Calculated properties

formula & symmetry & case & functional & remark & result \\
\hline
a free-standing (011) film of 8 cation layers cut from polar orthorhombic (Pca21) HfO2 & - & polar axis c, with 5 H2O taken up on each face per 37 Å² cell & r²SCAN+rVV10 & not checked against measurements & spacing between cation layers 1 and 2 (counted from the polarization's positive face) 1.621 Å; spacing between cation layers 2 and 3 (counted from the polarization's positive face) 1.846 Å; spacing between cation layers 3 and 4 (counted from the polarization's positive face) 1.779 Å; spacing between cation layers 4 and 5 (counted from the polarization's positive face) 1.802 Å; spacing between cation layers 5 and 6 (counted from the polarization's positive face) 1.787 Å; spacing between cation layers 6 and 7 (counted from the polarization's positive face) 1.762 Å \\
3C-gallium(III) phosphide & - & As at the P position, neutral defects at 1e20 cm⁻³ & PBEsol (partly with r²SCAN force constants) + T-matrix and Boltzmann transport & the same calculation in r2SCAN missed its lab check & mean phonon-defect scattering rate from the force-constant change alone (0.5 THz) 0.00018 ns⁻¹; mean phonon-defect scattering rate from the force-constant change alone (1 THz) 0.0034 ns⁻¹; mean phonon-defect scattering rate from the force-constant change alone (1.5 THz) 0.028 ns⁻¹; mean phonon-defect scattering rate from the force-constant change alone (2 THz) 0.21 ns⁻¹; mean phonon-defect scattering rate from the force-constant change alone (3 THz) 6.2 ns⁻¹ \\
initially bare InP(110), after adsorbing 4.1 HBr per nm² & - & reaction HBr(g) → HBr(surface, split or whole), 1.47 nm² cell & (RPA+rSE)@PBEsol//r²SCAN+rVV10 & r2SCAN+rVV10 missed its lab check on metals & mean reaction energy (from zero up to this coverage) -1.87 eV \\
Cl-covered Si(001)-2×1 with rebonded SB steps & - & reaction SiH3(g) + Cl* → SiH3Cl(g) (abstraction by a radical) at a surface Si atom that is rebonded to a step, slab model with a 4.73 nm² lateral cell & HSE06-D3(BJ)//r²SCAN+rVV10 & r2SCAN+rVV10 missed its lab check on barriers; a barrierless path may exist; its electronic state is in doubt & transition-state energy (relative to the separated reactants) -0.66 eV; reverse barrier (from the adsorbed products) 0.34 eV \\
an adlayer of NO on Co/Si-terminated CoSi2(110) & - & 1.21 nm² cell & RPBE//rev-vdW-DF2 & not checked against measurements & mean adsorption energy per adsorbate (negative if bound) (0.8 per nm²) -1.78 eV; mean adsorption energy per adsorbate (negative if bound) (3.3 per nm²) -1.78 eV; mean adsorption energy per adsorbate (negative if bound) (4.9 per nm²) -1.67 eV; mean adsorption energy per adsorbate (negative if bound) (6.6 per nm²) -1.65 eV; mean adsorption energy per adsorbate (negative if bound) (8.2 per nm²) -1.59 eV; mean adsorption energy per adsorbate (negative if bound) (9.9 per nm²) -1.52 eV \\
transfer of one H atom from adsorbed cyclo[CH2CH2CHCHCH] to the Si-terminated (10-12) face of TaSi2 to leave adsorbed CpH & - & - & optB88-vdW//rev-vdW-DF2 & not checked against measurements & reaction energy (each species adsorbed separately) 0.24 eV \\
hydroxylated (-111) face of monoclinic-phase ZrO2 bearing 4.5 bridging OH groups per square nanometer & - & C atom (in C4H10O3P; bonded to 3 H and C) of reacted BuPO3H2 (split into C4H10O3P (on Zr) and H (on O)), adsorbate coverage of 0.75 per nm² & HSE06 ΔSCF on r²SCAN+rVV10 geometries & its lab check passed, but had no case like this; other products may be lower & core-level C 1s binding energy (from the vacuum level of the adsorbate-free surface, calibrated to one measured line) 289.72 eV \\
α-cristobalite SiO2(101) slab with single (Q3) silanols at a coverage of 4.9 nm⁻² & - & Si atom (in C4H11NSi; bonded to N and 2 C, and to O of the surface) of the adsorbed product of the step O-SiMe2(NMe2)* + H → O-SiMe2(NMeCH2)* + H2 (earlier: SiMe2(NMe2)2 binds at O-H and loses NMe2 as HNMe2), adsorbate coverage of 0.61 per nm² & r²SCAN on r²SCAN+rVV10 geometries & the product may have lower forms & Bader charge of Si (ground state) 2.97 e; Bader charge of Si (with the core hole, counting its charge) 2.47 e; adsorbate's gain of Bader electrons with the core hole (which overstates the charge transfer) 0.20 \\
corundum (aluminium oxide) & - & complex of C at the Al position and the Al vacancy, q = -2 & r2SCAN & - & Bader charge of Al (one atom 1.6 Å from the defect's centre) 2.51 e; Bader charge of O (mean over 3 atoms 1.8 Å from the defect's centre) -1.67 e; Bader charge of O (mean over 3 atoms 2.1 Å from the defect's centre) -1.38 e; Bader charge of O (mean over 3 atoms 3.0 Å from the defect's centre) -1.67 e; Bader charge of O (mean over 3 atoms 4.3 Å from the defect's centre) -1.64 e; Bader charge of O (mean over 3 atoms 5.1 Å from the defect's centre) -1.64 e \\
amorphous In-Ga-Zn-O (In:Ga:Zn = 3:1:2) & - & O atom (neighbours Zn at 2.01 Å (which has 5 O), In at 2.06 Å (4 O), In at 2.10 Å (6 O); 2.47 Å from the defect) at an O vacancy holding one H (charge +1; as H on metal; the missing O was bonded to 3 In and 1 Zn; nearest metals Zn at 1.8 Å, In at 2.1 Å, In at 2.5 Å, In at 2.6 Å and Zn at 3.6 Å) & HSE06 on r²SCAN geometries & such values missed their lab check; a learned potential made the glass & quadrupole coupling C_Q of ¹⁷O 4.47 MHz; field-gradient asymmetry η 0.47 \\
2H-MoS2 & P63/mmc & B on S's site, with the pure elements as reservoirs & r²SCAN+rVV10 with HSE06 band edges & not checked against measurements & formation energy with Fermi level in mid gap 3.53 eV; most stable charge with Fermi level in mid gap -1 e \\
gaseous WOCl4 & - & 10 Pa partial pressure, N2 buffer gas at 100 Pa & CCSD(T)//PBE0-D3(BJ) & not checked against measurements & log10 of the equilibrium fraction of formula units that are monomers (100 °C) 0.0; log10 of the equilibrium fraction of formula units that are monomers (200 °C) 0.0; log10 of the equilibrium fraction of formula units that are monomers (300 °C) 0.0; log10 of the equilibrium fraction of formula units that are monomers (400 °C) 0.0 \\